DFT results

Crystal  Space group  Method  Average volume per atom [Å3/atom]
Rh3YB2  P6/mmm  r²SCAN  13.1